{"formula": "orthorhombic CuAsSe", "sg": "No. 62", "xc": "GGA-PBEsol", "density of states within about 0.4 eV of the Fermi energy [states/eV per atom]": 0.167}
{"formula": "Zr3AlC2 MAX phase", "sg": "P63/mmc", "case": "Ta substituting for Zr (3-fold site), 1 in 24", "xc": "HSE", "density of states within about 0.4 eV of the Fermi energy [states/eV per atom]": 0.214}
{"formula": "tetragonal RhGa4Al", "sg": "No. 140", "xc": "r²SCAN", "density of states within about 0.4 eV of the Fermi energy [states/eV per atom]": 0.343}
{"formula": "tetragonal Co4Pt5Ni", "sg": "No. 123", "case": "Mn substitutional on Co (site 2 of 2), 12.5% Mn-doped", "xc": "r²SCAN", "density of states within about 0.4 eV of the Fermi energy [states/eV per atom]": 0.808, "DOS spin polarization near EF [%]": -56.80, "total spin magnetic moment of the cell [μ_B]": 23.74, "max. atomic spin moment ms [μ_B]": 3.951}
{"formula": "tetragonal NiMoB", "sg": "No. 125", "xc": "HISS", "density of states within about 0.4 eV of the Fermi energy [states/eV per atom]": 0.455}
{"formula": "Mo3VS6Se2", "sg": "P3m1", "case": "neutral V-on-S antisite (site 6 of 6), 36-atom cell", "xc": "DFT-LDA", "density of states within about 0.4 eV of the Fermi energy [states/eV per atom]": 0.399, "DOS spin polarization near EF [%]": 2.87, "total spin magnetic moment of the cell [μ_B]": 5.371, "max. atomic spin moment ms [μ_B]": 2.399}
{"formula": "trigonal HfMoN2", "sg": "No. 149", "case": "W substitutional on Mo (site 1 of 3), substitution level 1/9", "xc": "GGA-PBEsol", "density of states within about 0.4 eV of the Fermi energy [states/eV per atom]": 0.312}
{"formula": "φ-AgIn2", "sg": "No. 140", "case": "Hg substitutional on In, substitution level 1/16", "xc": "DFT-LDA", "density of states within about 0.4 eV of the Fermi energy [states/eV per atom]": 0.371}
{"formula": "MgWPd6", "sg": "P4/mmm", "xc": "GGA-PBEsol", "density of states within about 0.4 eV of the Fermi energy [states/eV per atom]": 0.440}
{"formula": "cubic Sc3SiC", "sg": "No. 221", "case": "Ge substitutional on Si, substitution level 1/7", "xc": "GGA-PBEsol", "density of states within about 0.4 eV of the Fermi energy [states/eV per atom]": 0.429}
{"formula": "hexagonal Zr5Pb3", "sg": "No. 193", "xc": "r²SCAN+SOC", "density of states within about 0.4 eV of the Fermi energy [states/eV per atom]": 0.649}
{"formula": "Ti3Ni4", "sg": "R-3", "case": "Ta substituting for Ni (14-fold site), 1 in 16", "xc": "MS-PBEl", "density of states within about 0.4 eV of the Fermi energy [states/eV per atom]": 0.931}
{"formula": "Ta2NbMo13", "sg": "P4/mmm", "xc": "r²SCAN", "remark": "doubtful", "density of states within about 0.4 eV of the Fermi energy [states/eV per atom]": 0.443}
{"formula": "CaYSc2Se4", "sg": "P2/m", "xc": "r²SCAN+SOC", "density of states within about 0.4 eV of the Fermi energy [states/eV per atom]": 0.511}
{"formula": "Mo7Cr", "sg": "R-3m", "case": "W substituting for Cr, 1 in 4", "xc": "r²SCAN+rVV10", "density of states within about 0.4 eV of the Fermi energy [states/eV per atom]": 0.649}
{"formula": "tetragonal CoPdNi2", "sg": "No. 123", "case": "Mn substitutional on Co, substitution level 1/8", "xc": "GGA-PBEsol", "density of states within about 0.4 eV of the Fermi energy [states/eV per atom]": 1.227, "DOS spin polarization near EF [%]": -49.00, "total spin magnetic moment of the cell [μ_B]": 27.63, "max. atomic spin moment ms [μ_B]": 3.025}
{"formula": "Ti4FeZn", "sg": "P4/mmm", "xc": "optB86b-vdW", "density of states within about 0.4 eV of the Fermi energy [states/eV per atom]": 0.856}
{"formula": "Hf2TiCu4Si4", "sg": "C2/m", "case": "neutral Cu-on-Si antisite (next to 2 Cu, 4 Hf, 1 Si and 2 Ti), 33-atom cell", "xc": "HISS", "density of states within about 0.4 eV of the Fermi energy [states/eV per atom]": 0.283}
{"formula": "Pd3Ni3Sn2", "sg": "Pmmm", "xc": "r²SCAN", "density of states within about 0.4 eV of the Fermi energy [states/eV per atom]": 0.684}
{"formula": "tetragonal CrPt6Ga", "sg": "No. 123", "case": "Mn substitutional on Ga, substitution level 1/4", "xc": "r²SCAN", "density of states within about 0.4 eV of the Fermi energy [states/eV per atom]": 0.899, "DOS spin polarization near EF [%]": 37.84, "total spin magnetic moment of the cell [μ_B]": 16.55, "max. atomic spin moment ms [μ_B]": 4.193}
{"formula": "Ni2AuIn2", "sg": "P4/mbm", "case": "Hg substituting for In, 1 in 12", "xc": "HSE", "density of states within about 0.4 eV of the Fermi energy [states/eV per atom]": 0.358}
{"formula": "cubic TaTi3C4", "sg": "No. 221", "xc": "HISS", "density of states within about 0.4 eV of the Fermi energy [states/eV per atom]": 0.175}
{"formula": "Nb2AlC MAX phase", "sg": "P63/mmc", "case": "Ca substituting for Nb, 6.25% Ca", "xc": "r²SCAN", "density of states within about 0.4 eV of the Fermi energy [states/eV per atom]": 0.341}
{"formula": "kappa-Co3AlC", "sg": "No. 221", "xc": "r²SCAN", "density of states within about 0.4 eV of the Fermi energy [states/eV per atom]": 0.680}
{"formula": "TiSnSSe3", "case": "neutral Se vacancy (site 5 of 6) in a sheet, 36-site supercell", "xc": "MS-PBEl", "density of states within about 0.4 eV of the Fermi energy [states/eV per atom]": 0.182}
{"formula": "Ti5Ga2N3", "sg": "R-3m", "case": "Sn substituting for Ti (site 3 of 3), 20% Sn", "xc": "GGA-PBEsol", "density of states within about 0.4 eV of the Fermi energy [states/eV per atom]": 0.389}
{"formula": "PdAu4Al", "sg": "Amm2", "case": "Ag substituting for Pd, 1 in 6", "xc": "HSE", "density of states within about 0.4 eV of the Fermi energy [states/eV per atom]": 0.277}
{"formula": "tetragonal Mo3B2", "sg": "No. 127", "xc": "GGA-PBEsol", "density of states within about 0.4 eV of the Fermi energy [states/eV per atom]": 0.513}
{"formula": "tetragonal Zr3PdZn2", "sg": "No. 123", "case": "neutral Zn vacancy, 24-site supercell", "xc": "GGA-PBEsol", "density of states within about 0.4 eV of the Fermi energy [states/eV per atom]": 0.822}
{"formula": "monoclinic Zr2TiGa2", "sg": "No. 12", "case": "Mo substitutional on Ti, substitution level 1/7", "xc": "GGA-PBEsol", "density of states within about 0.4 eV of the Fermi energy [states/eV per atom]": 0.947}
{"formula": "tetragonal Sr2AuBi", "sg": "No. 123", "case": "neutral Au vacancy, 32-site supercell", "xc": "r²SCAN", "density of states within about 0.4 eV of the Fermi energy [states/eV per atom]": 0.299}
{"formula": "Ru6NiAl7", "sg": "R-3", "case": "Sn substituting for Al (next to 2 Ni and 6 Ru), 1 in 14", "xc": "LAK", "density of states within about 0.4 eV of the Fermi energy [states/eV per atom]": 0.583}